Computed values

formula, symmetry, functional, remark, maximum zone-center phonon frequency (no LO-TO splitting) [cm-1]
Rb₂TaF₂Br₄, "C2/m, monoclinic", DFT-PBEsol, without LO-TO splitting, 588